isolated N⁰–Xe⁰ atom pair, vs. Ecm, classical scattering on the repulsive part of V(r), lowest state found
functional: scalar-relativistic ωB97M-V
remark: not checked against measurements
σm at 100 eV: 3.20 Å²
σm at 300 eV: 1.85 Å²
σm at 1000 eV: 0.874 Å²
σm at 3000 eV: 0.388 Å²

isolated B⁰–Sc⁰ atom pair, vs. Ecm, classical scattering on the repulsive part of V(r), lowest state found
functional: scalar-relativistic MP2
remark: not checked against measurements
σm at 100 eV: 1.88 Å²
σm at 300 eV: 1.02 Å²
σm at 1000 eV: 0.414 Å²
σm at 3000 eV: 0.159 Å²

isolated P⁰–V⁰ atom pair, vs. Ecm, classical scattering on the repulsive part of V(r), lowest state found
functional: scalar-relativistic r2SCAN
remark: not checked against measurements
σm at 100 eV: 3.09 Å²
σm at 300 eV: 1.86 Å²
σm at 1000 eV: 0.857 Å²
σm at 3000 eV: 0.382 Å²

isolated Ga⁰–In⁰ atom pair, vs. Ecm, classical scattering on the repulsive part of V(r), lowest state found
functional: scalar-relativistic PBE0
remark: not checked against measurements
σm at 100 eV: 4.47 Å²
σm at 300 eV: 2.89 Å²
σm at 1000 eV: 1.57 Å²
σm at 3000 eV: 0.829 Å²

isolated V⁰–In⁰ atom pair, vs. Ecm, classical scattering on the repulsive part of V(r), lowest state found
functional: scalar-relativistic LDA
remark: not checked against measurements
σm at 100 eV: 4.40 Å²
σm at 300 eV: 2.65 Å²
σm at 1000 eV: 1.41 Å²
σm at 3000 eV: 0.736 Å²

an isolated pair of neutral Li and Br atoms, lowest electronic state found, classical scattering by the repulsive part of the potential, by centre-of-mass energy
functional: scalar-relativistic CCSD(T)
remark: not checked against measurements
σm at 100 eV: 1.87 Å²
σm at 300 eV: 0.938 Å²
σm at 1000 eV: 0.376 Å²

isolated Cr⁰–Zr⁰ atom pair, vs. Ecm, classical scattering on the repulsive part of V(r), lowest state found
functional: scalar-relativistic ωB97M-V
remark: not checked against measurements
σm at 100 eV: 3.60 Å²
σm at 300 eV: 2.35 Å²
σm at 1000 eV: 1.33 Å²
σm at 3000 eV: 0.673 Å²

isolated Mg⁰–Pb⁰ atom pair, vs. Ecm, classical scattering on the repulsive part of V(r), lowest state found
functional: scalar-relativistic r2SCAN
remark: not checked against measurements
σm at 100 eV: 4.13 Å²
σm at 300 eV: 2.51 Å²
σm at 1000 eV: 1.28 Å²
σm at 3000 eV: 0.637 Å²

isolated Cu⁰–I⁰ atom pair, vs. Ecm, classical scattering on the repulsive part of V(r), lowest state found
functional: scalar-relativistic ωB97M-V
remark: not checked against measurements
σm at 100 eV: 4.33 Å²
σm at 300 eV: 2.81 Å²
σm at 1000 eV: 1.58 Å²
σm at 3000 eV: 0.833 Å²

isolated Tc⁰–Ag⁰ atom pair, vs. Ecm, classical scattering on the repulsive part of V(r), lowest state found
functional: scalar-relativistic PBE0
remark: not checked against measurements
σm at 100 eV: 4.84 Å²
σm at 300 eV: 3.11 Å²
σm at 1000 eV: 1.81 Å²
σm at 3000 eV: 0.993 Å²

isolated Nb⁰–Cs⁰ atom pair, vs. Ecm, classical scattering on the repulsive part of V(r), lowest state found
functional: scalar-relativistic PBE0
remark: not checked against measurements
σm at 100 eV: 5.79 Å²
σm at 300 eV: 3.62 Å²
σm at 1000 eV: 1.95 Å²
σm at 3000 eV: 1.05 Å²

an isolated pair of neutral Sb and Pt atoms, lowest electronic state found, classical scattering by the repulsive part of the potential, by centre-of-mass energy
functional: scalar-relativistic PBE0
remark: not checked against measurements
σm at 100 eV: 5.69 Å²
σm at 300 eV: 3.79 Å²
σm at 1000 eV: 2.19 Å²
σm at 3000 eV: 1.23 Å²

an isolated pair of neutral Ga and Pt atoms, lowest electronic state found, classical scattering by the repulsive part of the potential, by centre-of-mass energy
functional: scalar-relativistic PBE0
remark: not checked against measurements
σm at 100 eV: 4.60 Å²
σm at 300 eV: 3.00 Å²
σm at 1000 eV: 1.70 Å²
σm at 3000 eV: 0.953 Å²

isolated Ir⁰–Hg⁰ atom pair, vs. Ecm, classical scattering on the repulsive part of V(r), lowest state found
functional: scalar-relativistic PBE0
remark: not checked against measurements
σm at 100 eV: 5.87 Å²
σm at 300 eV: 3.89 Å²
σm at 1000 eV: 2.31 Å²
σm at 3000 eV: 1.35 Å²

an isolated pair of neutral Al and Ba atoms, lowest electronic state found, classical scattering by the repulsive part of the potential, by centre-of-mass energy
functional: scalar-relativistic ωB97M-V
remark: not checked against measurements
σm at 100 eV: 4.62 Å²
σm at 300 eV: 2.53 Å²
σm at 1000 eV: 1.24 Å²
σm at 3000 eV: 0.584 Å²

isolated As⁰–Rh⁰ atom pair, vs. Ecm, classical scattering on the repulsive part of V(r), lowest state found
functional: scalar-relativistic ωB97M-V
remark: not checked against measurements
σm at 100 eV: 4.37 Å²
σm at 300 eV: 2.85 Å²
σm at 1000 eV: 1.55 Å²
σm at 3000 eV: 0.824 Å²

isolated Ni⁰–Ru⁰ atom pair, vs. Ecm, classical scattering on the repulsive part of V(r), lowest state found
functional: scalar-relativistic MP2
remark: not checked against measurements; less sure, as one determinant describes the pair poorly; far from CCSD(T), as second order isn't enough
σm at 100 eV: 3.72 Å²
σm at 300 eV: 2.42 Å²
σm at 1000 eV: 1.38 Å²
σm at 3000 eV: 0.753 Å²

isolated O⁰–Na⁰ atom pair, vs. Ecm, classical scattering on the repulsive part of V(r), lowest state found
functional: scalar-relativistic r2SCAN
remark: not checked against measurements
σm at 100 eV: 1.66 Å²
σm at 300 eV: 0.868 Å²
σm at 1000 eV: 0.379 Å²
σm at 3000 eV: 0.140 Å²

isolated Be⁰–Cu⁰ atom pair, vs. Ecm, classical scattering on the repulsive part of V(r), lowest state found
functional: scalar-relativistic r2SCAN
remark: not checked against measurements
σm at 100 eV: 1.69 Å²
σm at 300 eV: 0.914 Å²
σm at 1000 eV: 0.384 Å²
σm at 3000 eV: 0.153 Å²

an isolated pair of neutral Te and Ba atoms, lowest electronic state found, classical scattering by the repulsive part of the potential, by centre-of-mass energy
functional: scalar-relativistic MP2
remark: not checked against measurements; less sure, as one determinant describes the pair poorly
σm at 1000 eV: 2.19 Å²
σm at 3000 eV: 1.15 Å²

isolated Re⁰–Hg⁰ atom pair, vs. Ecm, classical scattering on the repulsive part of V(r), lowest state found
functional: scalar-relativistic CCSD(T)
remark: not checked against measurements; less sure, as one determinant describes the pair poorly
σm at 100 eV: 5.85 Å²
σm at 300 eV: 3.81 Å²

isolated Zr⁰–Xe⁰ atom pair, vs. Ecm, classical scattering on the repulsive part of V(r), lowest state found
functional: scalar-relativistic ωB97M-V
remark: not checked against measurements
σm at 100 eV: 5.99 Å²
σm at 300 eV: 3.64 Å²
σm at 1000 eV: 1.93 Å²
σm at 3000 eV: 1.03 Å²

isolated O⁰–Ti⁰ atom pair, vs. Ecm, classical scattering on the repulsive part of V(r), lowest state found
functional: scalar-relativistic MP2
remark: not checked against measurements
σm at 100 eV: 1.98 Å²
σm at 300 eV: 1.19 Å²
σm at 1000 eV: 0.572 Å²
σm at 3000 eV: 0.233 Å²

isolated Sc⁰–Ga⁰ atom pair, vs. Ecm, classical scattering on the repulsive part of V(r), lowest state found
functional: scalar-relativistic ωB97M-V
remark: not checked against measurements
σm at 100 eV: 3.66 Å²
σm at 300 eV: 2.13 Å²
σm at 1000 eV: 1.07 Å²
σm at 3000 eV: 0.545 Å²

isolated Li⁰–Ru⁰ atom pair, vs. Ecm, classical scattering on the repulsive part of V(r), lowest state found
functional: scalar-relativistic LDA
remark: not checked against measurements
σm at 100 eV: 1.86 Å²
σm at 300 eV: 1.00 Å²
σm at 1000 eV: 0.443 Å²
σm at 3000 eV: 0.172 Å²

an isolated pair of neutral Ti and W atoms, lowest electronic state found, classical scattering by the repulsive part of the potential, by centre-of-mass energy
functional: scalar-relativistic r2SCAN
remark: not checked against measurements
σm at 100 eV: 3.90 Å²
σm at 300 eV: 2.57 Å²
σm at 1000 eV: 1.48 Å²
σm at 3000 eV: 0.795 Å²

an isolated pair of neutral V and Nb atoms, lowest electronic state found, classical scattering by the repulsive part of the potential, by centre-of-mass energy
functional: scalar-relativistic MP2
remark: not checked against measurements; less sure, as one determinant describes the pair poorly; far from CCSD(T), as second order isn't enough
σm at 300 eV: 2.34 Å²
σm at 1000 eV: 1.33 Å²
σm at 3000 eV: 0.670 Å²

isolated Ca⁰–Pb⁰ atom pair, vs. Ecm, classical scattering on the repulsive part of V(r), lowest state found
functional: scalar-relativistic ωB97M-V
remark: not checked against measurements
σm at 100 eV: 5.06 Å²
σm at 300 eV: 3.04 Å²
σm at 1000 eV: 1.62 Å²
σm at 3000 eV: 0.841 Å²

isolated Mn⁰–Ba⁰ atom pair, vs. Ecm, classical scattering on the repulsive part of V(r), lowest state found
functional: scalar-relativistic PBE0
remark: not checked against measurements
σm at 100 eV: 4.32 Å²
σm at 300 eV: 2.74 Å²
σm at 1000 eV: 1.50 Å²
σm at 3000 eV: 0.793 Å²

an isolated pair of neutral Sc and Cu atoms, lowest electronic state found, classical scattering by the repulsive part of the potential, by centre-of-mass energy
functional: scalar-relativistic LDA
remark: not checked against measurements
σm at 100 eV: 3.15 Å²
σm at 300 eV: 1.90 Å²
σm at 1000 eV: 1.02 Å²
σm at 3000 eV: 0.518 Å²

an isolated pair of neutral La and Pt atoms, lowest electronic state found, classical scattering by the repulsive part of the potential, by centre-of-mass energy
functional: scalar-relativistic PBE0
remark: not checked against measurements
σm at 100 eV: 5.47 Å²
σm at 300 eV: 3.76 Å²
σm at 1000 eV: 2.26 Å²
σm at 3000 eV: 1.28 Å²

isolated Sr⁰–Cs⁰ atom pair, vs. Ecm, classical scattering on the repulsive part of V(r), lowest state found
functional: scalar-relativistic PBE0
remark: not checked against measurements
σm at 100 eV: 6.18 Å²
σm at 300 eV: 3.66 Å²
σm at 1000 eV: 1.91 Å²
σm at 3000 eV: 1.01 Å²